Simulation summary

When the Sn_Ga–Va_Ga center in zinc blende gallium monoarsenide (charge 0, spin 1, about Cs symmetry) is calculated with PBEsol on HSE06 geometries (remark: probably depends on the cell's size), the total arsenic spin population is 1.66 electrons, the total gallium spin population is 0.34 electrons and the total tin spin population is 0.01 electrons.